DFT results

PET-OMat-S (machine-learned potential) predicts that KLa2NbO6 (space group No. 12) ((010) plane strained biaxially by -1.5%) has an E(ε) − E(0) of 4.276 meV/atom and a mean in-plane stress (negative in compression) of -2.920 GPa.
vdW-DF-cx gives Rb4TeSe (space group No. 123) a calculated direct band gap of 1.910 eV.
LAK gives LaAgCuZn3 (space group P-6m2) a mean density of states in a window of roughly ±0.2 eV centred on E_F of 0.477 states/eV per atom.
optB88-vdW gives Zr2Se (space group No. 129) a mean density of states in a window of roughly ±0.2 eV centred on E_F of 0.664 states/eV per atom.